Within DD-PBE0, hydrogen interstitial (H_i) in amorphous In-Zn oxide with In:Zn = 1:3 (E$_{F}$ = E$_{CBM}$, μ = ½E(H$_{2}$)) (remark: a learned potential made the glass; not checked against measurements) is found to have a std. dev. of formation energy over sites, q = +1 of 0.19 eV.
interstitial H in amorphous InGaZnO4 of low density (4.75 g/cm³) (Fermi level at the conduction band minimum, against ½H2) was studied in HSE (remark: a learned potential made the glass; not checked against measurements), where its std. dev. of formation energy over sites, q = +1 equals 0.24 eV and its std. dev. of ΔE$_{f}$ among defect sites (charge state -1, only hydride sites kept at -1) equals 0.35 eV.
hydrogen interstitial (H_i) in amorphous In-Zn oxide with In:Zn = 1:1 (E$_{F}$ = E$_{CBM}$, μ = ½E(H$_{2}$)) was studied in r²SCAN (remark: a learned potential made the glass; not checked against measurements), where its std. dev. of formation energy over sites, q = +1 equals 0.16 eV.
oxygen interstitial (O_i) in amorphous In-Ga oxide with In:Ga = 1:2 (E$_{F}$ = E$_{CBM}$, μ = ½E(O$_{2}$)) was studied in HSE06 (relaxed in HSE06) (remark: a learned potential made the glass; not checked against measurements, and a related check on crystals missed), where its std. dev. of formation energy over sites, q = 0 equals 0.28 eV, its std. dev. of formation energy over sites, q = -1 equals 0.31 eV and its std. dev. of formation energy over sites, q = -2 equals 0.33 eV.
Within HSE06 (relaxed in HSE06), interstitial oxygen in amorphous indium gallium zinc oxide (In:Ga:Zn = 5:1:3) (E$_{F}$ = E$_{CBM}$, μ = ½E(O$_{2}$)) (remark: a learned potential made the glass; not checked against measurements, and a related check on crystals missed) is found to have a std. dev. of formation energy over sites, q = 0 of 0.22 eV, a std. dev. of formation energy over sites, q = -1 of 0.25 eV and a std. dev. of formation energy over sites, q = -2 of 0.42 eV.
Within HSE, interstitial hydrogen in amorphous indium gallium zinc oxide (In:Ga:Zn = 1:1:4) (E$_{F}$ = E$_{CBM}$, μ = ½E(H$_{2}$)) (remark: a learned potential made the glass; not checked against measurements) is found to have a std. dev. of formation energy over sites, q = +1 of 0.22 eV and a std. dev. of ΔE$_{f}$ among defect sites (charge state -1, only hydride sites kept at -1) of 0.31 eV.
N on O's site in amorphous In-Ga-Zn oxide (In:Ga:Zn = 5:1:6) (Fermi level at the conduction band minimum, against ½N2 and ½O2) was studied in HISS (remark: a learned potential made the glass; not checked against measurements, and a related check on crystals missed; a single hole may be bound too weakly), where its std. dev. of formation energy over sites, q = 0 equals 0.31 eV.
the N_O defect in a-In-Ga-Zn-O with a cation ratio of In:Ga:Zn = 3:2:1 (E$_{F}$ at the conduction band edge, referenced to half the total energies of N$_{2}$ and O$_{2}$) was studied in HISS (remark: a learned potential made the glass; not checked against measurements, and a related check on crystals missed; a single hole may be bound too weakly), where its std. dev. of formation energy over sites, q = 0 equals 0.27 eV.
an O vacancy with two H inside, in amorphous InGaZnO (cation ratio In:Ga:Zn = 2:1:1) (E$_{F}$ at the conduction band edge, referenced to half the total energies of O$_{2}$ and H$_{2}$) was studied in DD-PBE0 (remark: a learned potential made the glass; not checked against measurements), where its std. dev. of formation energy over sites, q = +2 equals 0.61 eV and its std. dev. of formation energy over sites, q = 0 equals 0.39 eV.
Within DD-PBE0, two H trapped at one O vacancy in amorphous In$_{2}$O$_{3}$ (E$_{F}$ at the conduction band edge, referenced to half the total energies of O$_{2}$ and H$_{2}$) (remark: a learned potential made the glass; not checked against measurements) is found to have a std. dev. of formation energy over sites, q = +2 of 0.33 eV and a std. dev. of formation energy over sites, q = 0 of 0.54 eV.
Within r²SCAN, interstitial chlorine in amorphous indium gallium zinc oxide (In:Ga:Zn = 1:1:2) (E$_{F}$ = E$_{CBM}$, μ = ½E(Cl$_{2}$)) (remark: a learned potential made the glass; not checked against measurements) is found to have a std. dev. of formation energy over sites, q = -1 of 0.31 eV.
an O vacancy holding one H in amorphous In-Zn oxide (In:Zn = 5:1) (E$_{F}$ at the conduction band edge, referenced to half the total energies of O$_{2}$ and H$_{2}$) was studied in DD-PBE0 (remark: a learned potential made the glass; not checked against measurements; some of its traps are shallow in r2SCAN, and may ionise in a larger cell), where its std. dev. of formation energy over sites, q = -1 equals 0.65 eV.
Within HSE06 (relaxed in HSE06), a substitutional chlorine impurity (Cl_O) in amorphous Ga$_{2}$O$_{3}$ (E$_{F}$ at the conduction band edge, referenced to half the total energies of Cl$_{2}$ and O$_{2}$) (remark: a learned potential made the glass; not checked against measurements) is found to have a std. dev. of formation energy over sites, q = +1 of 0.51 eV and a std. dev. of formation energy over sites, q = -1 of 0.62 eV.
Within HSE, the N_O defect in a-In-Ga-Zn-O with a cation ratio of In:Ga:Zn = 10:1:1 (E$_{F}$ at the conduction band edge, referenced to half the total energies of N$_{2}$ and O$_{2}$) (remark: a learned potential made the glass; not checked against measurements, and a related check on crystals missed; a single hole may be bound too weakly) is found to have a std. dev. of formation energy over sites, q = 0 of 0.22 eV.
Within DD-PBE0, F on O's site in amorphous In-Ga oxide (In:Ga = 3:1) (Fermi level at the conduction band minimum, against ½F2 and ½O2) (remark: a learned potential made the glass; not checked against measurements; some sites trap no further electrons) is found to have a std. dev. of formation energy over sites, q = +1 of 0.40 eV.
Within HISS, the F_O defect in a-In-Ga-Zn-O with a cation ratio of In:Ga:Zn = 1:4:1 (E$_{F}$ at the conduction band edge, referenced to half the total energies of F$_{2}$ and O$_{2}$) (remark: a learned potential made the glass; not checked against measurements) is found to have a std. dev. of formation energy over sites, q = +1 of 0.49 eV.